First-principles data

Sr3CuPtO6 in C2/c, no. 15, antimony substitutional on platinum, 1 in 4
functional: vdW-DF2
remark: not the ground state
net μ_spin per cell: 3 μ_B
largest local spin magnetic moment μ_spin: 0.490 μ_B

Sr2AlNbO6 in Fm-3m, no. 225, hafnium substitutional on niobium, 1 in 4
functional: MS1
remark: doubtful
net μ_spin per cell: 0.332 μ_B
largest local spin magnetic moment μ_spin: 0.028 μ_B

1T-SnSe2, phosphorus substitutional on tin, 1 in 9
functional: r2SCAN+D3(BJ)
remark: doubtful
net μ_spin per cell: 0.481 μ_B
largest local spin magnetic moment μ_spin: 0.073 μ_B

CaHSBr in P63mc, Se substituting for Br, 1 in 18
functional: r2SCAN+D4
net μ_spin per cell: 1 μ_B
largest local spin magnetic moment μ_spin: 0.687 μ_B

AgAl3As2Se2 in P-4m2, no. 115, tin substitutional on arsenic, 1 in 8
functional: AM05
remark: doubtful
net μ_spin per cell: 0.333 μ_B
largest local spin magnetic moment μ_spin: 0.111 μ_B

La2YLu3O9 in P3m1, no. 156, neutral vacancy on the yttrium sublattice, 60-atom cell
functional: DFT-PBEsol
net μ_spin per cell: 3 μ_B
largest local spin magnetic moment μ_spin: 0.326 μ_B

AgCu2PS4 in Pmn2_1, no. 31, iron substitutional on copper, 1 in 8
functional: DFT (LDA)
net μ_spin per cell: 3 μ_B
largest local spin magnetic moment μ_spin: 2.840 μ_B

Li2CaPbCl6 in R3, Cd substituting for Li (site 2 of 2), 1 in 8
functional: DFT-r2SCAN
net μ_spin per cell: 1 μ_B
largest local spin magnetic moment μ_spin: 0.234 μ_B

anti-B-sesquioxide-type Mg3N2 in C2/m, neutral Mg vacancy (site 4 of 5), 45-atom cell
functional: DFT-r2SCAN
net μ_spin per cell: 2 μ_B
largest local spin magnetic moment μ_spin: 0.452 μ_B

3C-SiC, cadmium substitutional on silicon, 1 in 27
functional: DFT-PBEsol
remark: doubtful: the moment doesn't fit the electron count, so bands are partly filled on this k-mesh
net μ_spin per cell: 1.185 μ_B
largest local spin magnetic moment μ_spin: 0.105 μ_B

W3MoSe3Te5 in P3m1, no. 156, platinum substitutional on tungsten (next to 6 Se), 1 in 9
functional: HLE16
remark: doubtful: the moment doesn't fit the electron count, so bands are partly filled on this k-mesh
net μ_spin per cell: 2.102 μ_B
largest local spin magnetic moment μ_spin: 1.286 μ_B

ZrSn3S8 in P-3m1, no. 164, phosphorus substitutional on sulfur (site 4 of 4), 1 in 24
functional: TASK
net μ_spin per cell: 1 μ_B
largest local spin magnetic moment μ_spin: 0.294 μ_B

ZrNb3O6 in R-3, no. 148, tungsten substitutional on niobium, 1 in 12
functional: r2SCAN+D3(BJ)-ATM
net μ_spin per cell: 1 μ_B
largest local spin magnetic moment μ_spin: 0.314 μ_B

Cu4O3 in I4_1/amd, no. 141, phosphorus substitutional on oxygen (site 1 of 2), 1 in 12
functional: DFT-HSE06
net μ_spin per cell: 3 μ_B
largest local spin magnetic moment μ_spin: 0.709 μ_B

Ge3Si5 in P-4m2, no. 115, neutral hydrogen at an interstitial site, 32-atom cell
functional: mBEEF
remark: doubtful: the moment doesn't fit the electron count, so bands are partly filled on this k-mesh
net μ_spin per cell: 0.629 μ_B
largest local spin magnetic moment μ_spin: 0.105 μ_B

corundum-type In2O3, iridium substitutional on indium, 1 in 12
functional: r2SCAN+rVV10
net μ_spin per cell: 0.062 μ_B
largest local spin magnetic moment μ_spin: 0.037 μ_B

MnFe4PdNi4 in P4mm, no. 99, platinum substitutional on iron (site 2 of 4), 25% Pt
functional: DFT-r2SCAN
remark: doubtful
net μ_spin per cell: 16.64 μ_B

B20 RuGe in P2_13, no. 198, tellurium substitutional on germanium, 1 in 16
functional: DFT-r2SCAN
remark: doubtful
net μ_spin per cell: 2 μ_B
largest local spin magnetic moment μ_spin: 0.211 μ_B

K2TlInO4 in P2/m, no. 10, cadmium substitutional on thallium, 1 in 6
functional: DFT-r2SCAN
net μ_spin per cell: 1 μ_B
largest local spin magnetic moment μ_spin: 0.186 μ_B

rhombohedral UCaO4, neutral fluorine at an interstitial site, 24-atom cell
functional: TASK
remark: doubtful
net μ_spin per cell: 0.135 μ_B
largest local spin magnetic moment μ_spin: 0.205 μ_B

GaS in R-3m, V substituting for Ga, 1 in 14
functional: DFT (LDA)
net μ_spin per cell: 2 μ_B
largest local spin magnetic moment μ_spin: 1.704 μ_B

Y2MnNiO6 in C2/m, no. 12, neutral manganese-on-yttrium antisite, 40-atom cell
functional: GAM
net μ_spin per cell: 24 μ_B
largest local spin magnetic moment μ_spin: 3.835 μ_B

Ga2Al3P5 in I-4m2, no. 119, germanium substitutional on phosphorus (site 1 of 3), 1 in 25
functional: DFT-r2SCAN
remark: doubtful
net μ_spin per cell: 0.250 μ_B
largest local spin magnetic moment μ_spin: 0.042 μ_B

Si-III, substitutional molybdenum, 1 in 64
functional: mBEEF
net μ_spin per cell: 2.002 μ_B
largest local spin magnetic moment μ_spin: 1.493 μ_B

Rb3BiF6 in R3, neutral Rb vacancy (site 3 of 3), 30-atom cell
functional: WC
net μ_spin per cell: 1 μ_B
largest local spin magnetic moment μ_spin: 0.211 μ_B

BaWO4 in C2/c, no. 15, phosphorus substitutional on oxygen, 1 in 16
functional: DFT-PBEsol
net μ_spin per cell: 1 μ_B
largest local spin magnetic moment μ_spin: 0.372 μ_B

TlGeVCl6 in P312, no. 149, cadmium substitutional on thallium, 25% Cd
functional: N12
net μ_spin per cell: 9.001 μ_B
largest local spin magnetic moment μ_spin: 2.092 μ_B

CsLaIn2I6 in R3, no. 146, cadmium substitutional on indium (site 1 of 2), 12.5% Cd
functional: DFT-PBEsol
remark: doubtful: the moment doesn't fit the electron count, so bands are partly filled on this k-mesh
net μ_spin per cell: 0.744 μ_B
largest local spin magnetic moment μ_spin: 0.281 μ_B

LaCo in P6_3/mmc, no. 194, gold substitutional on cobalt, 1 in 16
functional: DFT-r2SCAN
remark: doubtful
net μ_spin per cell: 8.296 μ_B

Mg5Ni in P-62m, Co substituting for Ni, 1 in 6
functional: DFT-PBEsol
remark: doubtful
net μ_spin per cell: 0.671 μ_B

Co7Si in Fm-3m, no. 225, antimony substitutional on silicon, 1 in 4
functional: DFT-HSE06
remark: doubtful
net μ_spin per cell: 45.87 μ_B

AgTaO3 in R-3c, no. 167, neutral vacancy on the tantalum sublattice, 40-atom cell
functional: DFT-PBEsol
net μ_spin per cell: 0.999 μ_B
largest local spin magnetic moment μ_spin: 0.312 μ_B